DFT results

At the HSE12 level, CaPd7 (Fm-3m) shows an incompressibility of 136 GPa.

At the optB88-vdW level, the lithium nickel phosphide LiNi2P2 (No. 139) (+4.5% biaxial strain in the (001) plane) shows a N(E) within ~0.2 eV of EF of 0.533 states/eV per atom, an energy relative to the unstrained structure of 26.76 meV/atom and an average in-plane stress (tensile positive) of 6.805 GPa.

At the PET-OMAD-S (machine-learned potential) level, Ti3TaCN (No. 44) shows a heat of formation of -1.03 eV/atom.

At the r2SCAN+D3(BJ) level, the hafnium telluride Hf3Te2 (No. 139) shows a softest optical mode frequency at q = 0 (negative if unstable) of 60.09 1/cm.

At the r²SCAN level, the titanium copper arsenide Ti2CuAs4 (No. 115) shows a ρ of 6.441 g/cm3, a mean nearest-neighbor separation of 2.525 Å, a cell parameter a of 3.646 Å, a unit-cell edge length c of 8.900 Å and a ⟨d⟩ from the Ti site to its 10 NNs of 2.790 Å.

At the MS-B86bl level, the lithium gold selenide Li3AuSe2 (No. 167) shows a hole effective mass (harmonic mean over directions) of 0.680 mₑ.

At the GW (G0W0@r2SCAN) level, the rubidium aluminum hydride Rb2AlH5 (No. 123) (on the lattice of Cs2AlH5) shows a calculated lowest direct bandgap of 4.876 eV.

According to PET-MAD-S 1.6 (machine-learned potential), LiRhF4 (Cmmm) (+1.2% uniaxial strain along [010]) has a softest optical mode frequency at q = 0 (negative if unstable) of 20.14 1/cm.

At the r²SCAN level, Mo2AlRh intermetallic (No. 139) shows a basal-plane ρλ of 7.736 10⁻¹⁶ Ω m² and a ρ × λ parallel to the c axis of 10.26 10⁻¹⁶ Ω m².

At the HSE level, Na2SrSiO4 (I-42m) shows a V/N of 13.2 Å3/atom.

According to r²SCAN, CdCu2SiS2TeSe (No. 1) has a V/N of 21.9 Å3/atom.

According to LDA, the strontium gold silicide SrAuSi3 (No. 42) has a N(E) within ~0.4 eV of EF of 0.252 states/eV per atom.

At the r²SCAN level, the copper lead phosphide CuPb2P3 (No. 44) shows a calculated energy gap of 0.00 eV.

At the LDA level, KMgBi (P4/nmm) (at 8 GPa) (remark: without LO-TO splitting) shows a maximum zone-center phonon frequency (no LO-TO splitting) of 301 1/cm.

At the GGA-PBEsol level, RuIn3 intermetallic (No. 136) (+1.2% biaxial strain in the (110) plane) (remark: without LO-TO splitting) shows a maximum zone-center phonon frequency (no LO-TO splitting) of 253 1/cm.

At the LDA level, Ga4HgSb4S (No. 160) (remark: doubtful: it includes the strain energy of another functional's geometry) shows a heat of formation of -0.17 eV/atom.

At the HSE level, Al2InNAs2 (No. 119) (+3% biaxial strain in the (001) plane) shows a calculated energy gap of 0.72 eV.

At the mTASK level, CaRhP (P63/mmc) (on the lattice of CaAuP) shows a magnetic moment of 0.02 μB/atom.

At the GGA-PBEsol level, ordered PbSi0.25Ge0.75 (No. 160) shows a calculated energy gap of 0.00 eV.

According to PET-OMAD-S (machine-learned potential), Au3Cu intermetallic (No. 139) (+1.2% biaxial strain in the (100) plane) (remark: without LO-TO splitting) has a maximum zone-center phonon frequency (no LO-TO splitting) of 160 1/cm.

According to r²SCAN, Zn3CdIn2P2N8 (P1) has a heat of formation of -0.38 eV/atom.

At the GGA-PBEsol level, Hg6S5Se (No. 160) shows a VRH shear modulus G of 15.36 GPa, a Young's modulus (Voigt–Reuss–Hill average) of 42.38 GPa, an elastic stiffness constant C11 of 80.82 GPa, an elastic stiffness constant C12 of 51.18 GPa, an elastic stiffness constant C13 of 42.48 GPa and an elastic stiffness constant C33 of 91.42 GPa.

According to SevenNet-0+D3(BJ) (machine-learned potential), AlRbSbH (No. 156) has a softest optical mode frequency at q = 0 (negative if unstable) of 61.13 1/cm.

According to r2SCAN+rVV10, TlInPbBr2I2 (Cm) has a V/N of 37.5 Å3/atom.